First-principles data

DFT-r2SCAN predicts that the (100) surface of Ti3GeO8 (P4122) has a surface energy of 0.8 J/m2.
DFT-r2SCAN predicts that Ba3PO4N (P21/c) has a density of 5.69 g/cm³, an energy relative to competing phases of 7 meV atom⁻¹ and a cohesive energy per atom of 5.48 eV atom⁻¹.